Simulation summary

r2SCAN gives Mn<sub>8</sub>Ge [No. 139] a mean density of states in a window of roughly ±0.4 eV centred on E<sub>F</sub> of 1.104 states/eV per atom.